First-principles data

C6Cl8O4 (space group P-1, no. 2), at a pressure of 3 GPa; LDA; hole effective mass (harmonic mean over directions) 2.615 m_0
Mg2HgZnS4 (magnesium mercury zinc sulfide) (space group I-42m, no. 121), sheared by +0.75% between the [100] and [001] axes; vdW-DF-cx; hole effective mass (harmonic mean over directions) 0.458 m_0
Mg2PbSe2Te (space group Immm, no. 71); mTASK; hole effective mass (harmonic mean over directions) 0.155 m_0
SnSi3As4S4 (space group P1, no. 1); rev-vdW-DF2; hole effective mass (harmonic mean over directions) 1.016 m_0
Y2ScInN4 (space group C2); r2SCAN; hole effective mass (harmonic mean over directions) 0.418 m_0; relative energy E_rel (reference: Pmmm ordering) -17.13 meV/atom
Pt2Fe2Zr4SbAs3 (space group C2, no. 5), -1.5% (100) biaxial strain; r2SCAN; hole effective mass (harmonic mean over directions) 1.271 m_0; E_strain 7.060 meV/atom; average in-plane normal stress (+ tensile, − compressive) -4.077 GPa
SrSbAsO6 (space group P312, no. 149); r2SCAN (remark: doubtful); hole effective mass (harmonic mean over directions) 4.428 m_0
LuTaSe4 (lutetium tantalum selenide) (space group P2/c, no. 13); r2SCAN; hole effective mass (harmonic mean over directions) 0.338 m_0